HSE predicts that C11H10AgN3O3 (space group P2/c) has a calculated band gap of 4.0 eV.
r2SCAN+rVV10 gives LiTl₂HgCl₅ (space group Cmc2₁) a shortest Li–Cl distance of 2.30 Å, a shortest Hg–Cl distance of 2.56 Å and a shortest Tl–Cl distance of 3.06 Å.